Computed values

Crystal  Symmetry  Case  Functional  Remark  Result
WCo7  P-6m2  interstitial Ne  DFT (r2SCAN)  -  change in cell volume induced by one extra neon atom 25.1 Å3; change in total magnetization of the cell upon insertion of one Ne atom 6.86 Bohr magnetons
niobium telluride Nb2Te3  C2/m  Ne interstitial  r2SCAN+rVV10  -  change in cell volume induced by one extra neon atom 91.0 Å3; change in total magnetization of the cell upon insertion of one Ne atom 0.00 Bohr magnetons
YSi3  I4/mmm  interstitial Ne  DFT (r2SCAN)  -  change in cell volume induced by one extra neon atom 20.5 Å3; change in total magnetization of the cell upon insertion of one Ne atom 0.00 Bohr magnetons
nickel palladium silicide Ni7PdSi8  P-1  Ne interstitial  DFT (r2SCAN)  -  change in cell volume induced by one extra neon atom 19.2 Å3; change in total magnetization of the cell upon insertion of one Ne atom 0.00 Bohr magnetons
copper gallium oxide CuGa5O8  F-43m  Ne interstitial  DFT (r2SCAN)  -  change in cell volume induced by one extra neon atom 12.8 Å3; change in total magnetization of the cell upon insertion of one Ne atom 0.23 Bohr magnetons
Co14Al intermetallic  P42/mnm  Ne interstitial  DFT (r2SCAN)  -  change in cell volume induced by one extra neon atom 18.9 Å3; change in total magnetization of the cell upon insertion of one Ne atom -0.40 Bohr magnetons
MnNi4 intermetallic  I4/m  Ne interstitial  DFT (r2SCAN)  -  change in cell volume induced by one extra neon atom 20.3 Å3; change in total magnetization of the cell upon insertion of one Ne atom 1.01 Bohr magnetons
ordered NiGe0.5Si0.5  P21/m  Ne interstitial  DFT (r2SCAN)  -  change in cell volume induced by one extra neon atom 21.1 Å3; change in total magnetization of the cell upon insertion of one Ne atom 0.00 Bohr magnetons
FeCo2B  Pnma  interstitial Ne  DFT (r2SCAN)  -  change in cell volume induced by one extra neon atom 17.0 Å3; change in total magnetization of the cell upon insertion of one Ne atom 0.53 Bohr magnetons
TaRu3  P-6m2  interstitial Ne  DFT (r2SCAN)  -  change in cell volume induced by one extra neon atom 18.5 Å3; change in total magnetization of the cell upon insertion of one Ne atom 0.00 Bohr magnetons
Sr2Pt7Ga12  P-6  interstitial Ne  DFT (r2SCAN)  -  change in cell volume induced by one extra neon atom 30.8 Å3; change in total magnetization of the cell upon insertion of one Ne atom 0.00 Bohr magnetons
Ag4Zn3Al2 intermetallic  P-1  Ne interstitial  DFT (r2SCAN)  with one Zn atom pushed out of its site  change in cell volume induced by one extra neon atom 32.6 Å3
Pt7Au intermetallic  Fm-3m  Ne interstitial  DFT (r2SCAN)  -  change in cell volume induced by one extra neon atom 25.4 Å3; change in total magnetization of the cell upon insertion of one Ne atom 0.00 Bohr magnetons